Within DFT-PBEsol, MgCd3Zn2S6 [P3m1] (-2% biaxial strain in the (11-20) plane) is found to have a directionally averaged hole effective mass (harmonic mean) of 0.497 m_e, a strain-induced change in total energy of 5.464 meV/atom and an avg. in-plane stress (+ = tension) of -1.780 GPa. MnWP2 [No. 194] was studied in DFT-HSE06 (remark: doubtful), where its formation enthalpy equals -0.44 eV/atom. WPt2Se4STe [No. 8] was studied in DFT-HSE06, where its calculated band-gap energy equals 0.00 eV. Within PET-MAD-S 1.6 (machine-learned potential), Hf2CSe MAX phase ((0001)-plane biaxial strain: +1.6%) is found to have a volume per atom of 16.2 Å^3/atom. K4CdAsP [No. 160] was studied in HSE06@PBE, where its calculated smallest direct gap equals 1.402 eV. Within DFT-PBEsol, TaAu2Cu [No. 123] is found to have a formation enthalpy of -0.09 eV/atom. Ca2Fe2Pb2C [No. 12] (-4.5% biaxial strain parallel to (001), zero out-of-plane strain) was studied in DFT-PBEsol, where its average DOS within approximately ±0.2 eV of the Fermi level equals 0.562 states/eV per atom, its strain-induced change in total energy equals 41.38 meV/atom and its avg. in-plane stress (+ = tension) equals -8.027 GPa. LaYAl2O6 [P4/mmm] was studied in DFT-PBEsol, where its formation enthalpy equals -3.39 eV/atom.